Within AM05, the CuNaBrI(11$\bar{2}$0) surface (space group P3m1) (8.7 Å thick film) is found to have a theoretical energy gap of 2.39 eV.
Within r²SCAN, a neutral vacancy on the Ag sublattice (V$_\text{Ag}$) (site 3 of 4) in AlAg$_7$ (space group P4/mmm) (32-atom cell, Ag-rich growth conditions) is found to have an E$_{form}$ of 0.85 eV.
A sheet of Sn2PtSe6 (space group P-31m) (1 layer) was studied in optB88-vdW, where its E$_{vac}$ − E$_{VBM}$ equals 6.20 eV.
Sn$_2$RbKSO$_2$ (space group C2/m) was studied in HSE06, where its theoretical density equals 3.750 g cm⁻³, its nearest-neighbor distance averaged over all atoms equals 2.421 Å, its lattice parameter a equals 10.44 Å, its lattice parameter b equals 6.291 Å, its unit-cell edge length c equals 6.555 Å and its angle β between the conventional lattice vectors a and c equals 118.8 degrees.